Q: What does r2SCAN meta-GGA give for Rh2IrPd [R-3m]?
A: The mean Bader charge on rhodium atoms is 0.05 e, the mean Bader charge on iridium atoms is -0.03 e and the mean Bader charge on palladium atoms is -0.07 e.